With HSE06, we obtain for Bi2O2Se (C2/c) a calculated Eg^dir of 1.91 eV, a calculated SOC-corrected band gap of 1.42 eV and a calculated smallest same-k valence-to-conduction gap with SOC of 1.71 eV.